Au on Ru's site in amorphous Ru50Ti50, mean over sites by RPBE on r²SCAN geometries (remark: not checked against measurements; a learned potential made the glass; some hops differ from the host atom's; sites were chosen for an easy hop of the host's atom) => attractive interaction energy with a neighbouring Ru vacancy (negative if repulsive) 0.17 eV